Calculated properties

formula	space group	system	functional	remark	result
gallium on the silicon site near the interface of Si₃N₄ on polar-face Al₀.₂₅Ga₀.₇₅N	-	2.8 Å into the amorphous Si3N4 from interface 2, the N face, (000-1), of Al0.25Ga0.75N against Si3N4, at a site bonded to 4 N	HSE06	one site in one model; shallow levels aren't counted	q(E_F = E_VBM), Al₀.₂₅Ga₀.₇₅N 1 e; most stable defect charge when the Fermi energy is at the bottom of the Al₀.₂₅Ga₀.₇₅N conduction band -1 e
amorphous GaZnO_x (Ga/Zn = 2/1)	-	Zn atom (bonded to 4 O; 3.55 Å from the defect) at an O vacancy with one H 2.8 Å away (charge -1; as H on metal; the missing O was bonded to 2 Ga and 1 Zn; the metals nearest to the vacant site are Ga at 1.5 Å, Ga at 1.5 Å, Zn at 2.6 Å, Ga at 3.5 Å and Zn at 3.5 Å)	r²SCAN	such values missed their lab check; a learned potential made the glass; metals trap two of the electrons	electric quadrupole interaction constant C_Q(⁶⁷Zn) 7.5 MHz; asymmetry parameter η of the electric field gradient tensor 0.68
F (interstitial) at the TiSi₂(001)∥TiN(111) coincidence interface (Strukturbericht C54 TiSi₂, N-terminated TiN)	-	a single solute atom per 1.38 nm², 7:19 in-plane cell ratio, misoriented by 4.2°, TiN strained -3.1%/-3.6%, shortest axis taken as a and longest as c	r²SCAN	not checked against measurements; an idealized interface, with no sites tried inside the TiN; on the faces it's nearly two separate defects; the fracture surfaces are metastable; may depend strongly on the coverage; the host has moments that may be an artifact; the conductor would break within itself first	bulk-to-free-surface segregation energy of an interstitial solute, bulk TiSi₂ to TiN fracture surface (negative ⇒ segregation favoured) -3.76 eV
gaseous Si(OMe)2(dmae)	-	name: (2-dimethylaminoethoxo)dimethoxosilicon	ωB97M-V//ωB97X-D3(BJ)	not checked against measurements	AIE 3.75 eV
MFM capacitor at 0 V (ferroelectric: tetragonal P4mm PbZr₀.₅Ti₀.₅O₃ (001), both electrodes: Pd (001))	-	17 cation planes thick, ending in (Zr,Ti)O2, ordered alloy, fcc Pd strained to fit the film, abrupt single-domain model, at the interface that the polarization points toward	r2SCAN+rVV10	not checked against measurements	distance between the film's outermost cation plane and the first electrode plane 2.02 Å; electrode rumpling (first atomic layer) 0.00 Å; electrode Bader charge (half nearest the interface) -1.83 e/nm²; Bader atomic charge averaged over the film's outermost O atoms -1.23 e; maximum vertical offset Δz of the film's O from its outermost cations (positive toward the electrode) -0.36 Å
cleavage of the Si-O bond of Si(CH₃)₂-O by HF₂⁻ in aqueous solution, ring Si(CH₃)₂O(SiH₂O)₃ (cluster model of a low-k organosilicate)	-	plus 3 explicit H2O, etchant conc. 1 M, proceeding associatively	LC-ωPBE-D3(BJ)/SMD//B3LYP-D4	this method missed its lab check	largest free energy barrier at 25 °C measured from the reactants or any preceding minimum 79.2 kJ mol⁻¹; lg(k/s⁻¹) per bond from Eyring theory at 25 °C and c(etchant) = 1 mol/L -1.1
Hf₀.₅Zr₀.₅O₂ in the antipolar orthorhombic phase, space group Pbca (No. 61)	-	epitaxially strained to the (101) plane of the polar phase at -3% biaxial strain, in its own lowest-energy orientation, single Hf₁₆Zr₁₆O₆₄ SQS	r2SCAN+rVV10	not checked against measurements	shortest pseudocubic lattice parameter 4.889 Å; second-longest pseudocubic lattice parameter 5.048 Å; pseudocubic long-axis length 5.234 Å
Si(100)-(2×1), with one Cl on each dimer atom	-	etch step (*Si)2(*SiCl)SiCl + Cl(g) → (*Si)2SiCl2 + *SiCl• (Cl• breaking the Si-Si dimer bond; biaxially strained by +2%), 1.23 nm² cell	r2SCAN+rVV10	-	d(Si–Cl) of the new bond in the product 2.07 Å
diamond (C)	-	B–vacancy defect pair (BC–VC), net spin moment: 2 μB for charge -1, 1 μB for charge -2	HSE06	the pair isn't bound at some charges; such barriers missed their lab check, and real ones can be far lower	Marcus activation energy for electron capture by the defect in charge state -1 0.93 eV
fluorinated monoclinic ZrO2(001), with 7.5 bridging F per nm²	-	etch step *ZrF2 + *O + HF(g) + H2O(g) → *ZrF2-F + *O-H + H2O(g) (HF splitting its H-F bond over ZrF2 and O, with H2O as the proton's relay), 1.07 nm² cell	r2SCAN+rVV10	-	ΔE_ZPE (coadsorption of both molecules, before reaction) 0.18 eV; ZPE correction to the reaction energy (separated reactants → separated products) 0.10 eV
amorphous InGaO_x (In/Ga = 1/5)	-	O atom (bonded to 1 In and 2 Ga; 3.73 Å from the defect) at interstitial H (charge -1; as a hydroxyl; nearest metals Ga at 2.3 Å, Ga at 2.7 Å, Ga at 2.7 Å, Ga at 2.7 Å and In at 2.8 Å)	LAK on r2SCAN geometries	such values missed their lab check; a learned potential made the glass; metals trap two of the electrons, and in HSE06 such forms are almost never as stable as charge +1; includes a lasting rearrangement of the glass; the sign means little, as η is near 1	¹⁷O quadrupole coupling constant (C_Q) -4.19 MHz
TiN(001)–monoclinic HfO₂(010)–TiN(001) sandwich structure	-	added O atom (bonded to 2 Hf at 1.93 to 1.97 Å with an angle of 111°; 4.1 Å into the monoclinic HfO2(010) from the electrode's outer plane) at interstitial O (4.1 Å into the monoclinic HfO2(010) from the electrode's outer plane) in a stack	r²SCAN	one small model of the interface; the stack has a lower, rebuilt form; includes a wider rearrangement of the stack; atoms move off their sites	topological (Bader) charge of O in the ground state -1.23 e; change in the atom's electron count on creating its core hole, for bands within about 1 eV of the Fermi level 0.00
β-Si3N4(0001) with 6.0 NH2 and 6.0 NH per nm²	-	band of the N-C stretch of CH3 bonded to N (mixed with the N-C stretch of CH2 bonded to C and N; C-C stretch of CH3 bonded to C; the higher in wavenumber of 2 such; one mode per cell) at the reacting site before the step N-Hf(NH2)(NEtMe)2* + NH3 → N-Hf(NH2)2(NEtMe)* + HNEtMe (earlier: Hf(NEtMe)4 binds at N-H and loses NEtMe as HNEtMe, then NH3 replaces the grafted group's NEtMe with NH2, releasing HNEtMe), 1.5 nm² cell	rev-vdW-DF2	such values missed their lab check in r2SCAN+rVV10	harmonic vibrational frequency 1107 cm⁻¹
SiHCl₃* → SiHCl₂* + Cl* on the Si-terminated CoSi₂(111) surface with 1.8 PF₃/nm² preadsorbed	-	in-plane cell area 1.12 nm²	harmonic transition-state theory on optB88-vdW//rev-vdW-DF2	the same calculation in rev-vdW-DF2 missed its lab check on clean surfaces' barriers	log10(k_f/s⁻¹) at 200 °C -0.8; log10(k_f/s⁻¹) at 300 °C 1.5; log10(k_f/s⁻¹) at 400 °C 3.1; log10(k_rev/s⁻¹) at 300 °C, per site at unit coverages -2.3; log10 of the reactive sticking probability at 300 °C, assuming no blocking by the layer -9.2
Ir(111) (clean)	-	band of the Ir-C stretch of CH2 bonded to C and Ir (one mode per cell) at the reacting site after the step ZnEt2 → ZnEt* + Et*, in-plane cell area of 1.0 nm²	r2SCAN+rVV10	such values missed their lab check in r2SCAN+rVV10; noisy force constants; the product may have lower forms	harmonic vibrational frequency 481 cm⁻¹; harmonic freq. (deuterated, H → D) 436 cm⁻¹
GaInO₄Zn	P2/m, No. 10	Ga–vacancy defect pair (GaZn–VZn), ordered-cation model, N↑ − N↓ equivalent to 1 μB at q = +2 and 0 μB at q = +1	DD-r2SCAN + one-dimensional multiphonon theory with HSE06 coupling	one charge is never the lowest (negative U); other routes probably dominate; such values missed their lab check badly, and real capture can be far faster	direct multiphonon electron capture cross-section at 300 K, charge state +2 6.2e-16 cm²
amorphous In-Ga-Zn oxide (In:Ga:Zn = 3:1:2)	-	In atom (bonded to 6 O; 3.96 Å from the defect) at interstitial H (charge -1; as H on metal; nearest metals Zn at 1.7 Å, In at 1.9 Å, In at 2.2 Å, In at 2.8 Å and In at 3.2 Å)	r²SCAN	not checked against measurements; a learned potential made the glass; usually not the lowest form at this charge; without the cell's charged background, about 0.2 eV higher per unit of positive charge; with the core hole its sign may differ	In 1s binding energy shift in the initial-state approximation, relative to the In mean in the pristine film -0.31 eV; initial-state contribution to the In 1s binding energy shift, referenced to the same atom with no defect present -0.27 eV
hexagonal La2O3	P-3m1	N on O's site next to Zr on La's site, charge -2, at a 6-fold site of O, Cs symmetry, atom: the defect's N, with 1 Zr, 5 La and 4 O as neighbours	r²SCAN	-	largest principal self-force constant with all other atoms frozen 12.5 eV/Å²; on-site force constant along the intermediate principal axis (all other atoms fixed) 6.21 eV/Å²; on-site force constant along the softest direction (all other atoms fixed) 5.24 eV/Å²
Mg5 cluster adsorbed on monolayer MoSe₂	-	without surface reaction	GGA-PBEsol	the same calculation in r2SCAN+rVV10 missed its lab check	energy of the non-flat (heaped or upright) geometry referenced to the flat-lying geometry 0.50 eV
(0001)-oriented wurtzite AlN between shorted (001)-oriented palladium electrodes	-	single-domain film of 8 cation layers, abrupt interfaces, fcc-Pd coherently strained to the film	TASK on r2SCAN+rVV10 geometries	the same calculation in HSE06 missed its lab check	electron injection barrier at the electrode from which the polarization points away 4.55 eV; n-type SBH (polarization into the interface) 4.01 eV; hole SBH at the interface on the tail side of the polarization vector 1.45 eV; hole SBH at the interface on the head side of the polarization vector 1.98 eV
diffusion of Re along the fcc Rh Σ5 (210)[001] symmetric tilt GB	-	-	GGA-PBEsol	the same calculation in r2SCAN missed its lab check; not relaxed in its magnetic state	activation energy in the easiest direction minus the bulk value -2.44 eV; minimum Q_gb plus segregation energy, relative to lattice diffusion -2.52 eV
N-terminated rock-salt TaN(111) / C11b MoSi2(110) junction	-	bottom layer named first, 7:3 surface-cell coincidence, residual strain ≤ 2.6%, close-packed rows at 19° to those of the preceding crystal	r²SCAN	this method missed its lab check; an idealized interface; a layer is distorted or partly rebuilt; counted to the lower form of the bare face	adhesion energy of MoSi₂ on TaN 1.58 J/m2
diamond-cubic Ge	-	C–S defect pair (CGe–SGe), at the measured lattice, charge +1, spin 1/2, about C3v symmetry, nucleus: Ge with 4 Ge at 2.45 Å, 5.76 Å from the atom with the most spin, mean of 3 alike	HSE06	-	integrated spin magnetization in the atom's Voronoi volume 0.015 electrons; l = 0 projected spin population in the atom's PAW sphere 0.001 electrons; integrated p spin density inside the atomic PAW sphere 0.008 electrons
[Ge(C₆H₅O)(OH)₄]− in water	-	trigonal bipyramidal, singlet, ligand bound by 1 phenolic O; ligand, in any protonation state: phenolate	B3LYP-D4/C-PCM with 12 explicit outer waters	-	average germanium–phenolic O bond length 1.973 Å; mean Ge–OH bond distance 1.827 Å; number of hydrogen bonds accepted from the solute by outer-shell water molecules 3; number of H-bonds accepted from outer-shell waters 7